| Compound | Space group | Case | Method | Electron affinity [eV] |
|---|---|---|---|---|
| HfN2Zn(110) | I-42d, no. 122 | film thickness 9.9 Å | HSE06 hybrid DFT | 2.3 |